RPBE on rescaled rev-vdW-DF2 geometries gives substitutional O on one Si site 1.4 Å below the Si-terminated NiSi2(111) surface (O displaced from the lattice site after relaxation) (remark: the same calculation in rev-vdW-DF2 missed its lab check on pure metals; metastable, as the impurity lies lower away from the site) an E_sub (O from H2O(g) − H2(g), Si to Si(s)) of 1.99 eV and an energy change on moving the impurity to this site from an equivalent site 4.6 Å below the surface of 0.05 eV.
rev-vdW-DF2 predicts that one bromine atom incorporated substitutionally on the titanium sublattice 4.2 Å beneath the C49-TiSi2(021) surface terminated by silicon (axes a < c < b, Br relaxes off the site) (remark: this method missed its lab check on pure metals; the real surface would probably be partly covered by its own adatoms) has a Br-for-Ti substitutional energy with μ(Br) = E(HBr, gas) − ½E(H2, gas) and μ(Ti) = E(solid Ti) per atom of 6.53 eV.
r2SCAN+rVV10 on rescaled rev-vdW-DF2 geometries predicts that one Si atom filling a single Co vacancy 4.1 Å beneath the Al/Co-terminated (110) facet of CoAl (remark: the same calculation in rev-vdW-DF2 missed its lab check on pure metals; the slab may have a lower magnetic state) has a substitution energy of Si for Co relative to solid Si and ferromagnetic bulk Co of 2.23 eV.
RPBE on rescaled rev-vdW-DF2 geometries predicts that one Br atom filling a single Si vacancy 0.6 Å beneath the Co/Si-terminated (100) facet of CoSi (Br displaced from the lattice site after relaxation) (remark: the same calculation in rev-vdW-DF2 missed its lab check on pure metals; the clean slab may be magnetic) has a Br-for-Si substitutional energy with μ(Br) = E(HBr, gas) − ½E(H2, gas) and μ(Si) = E(solid Si) per atom of 1.28 eV.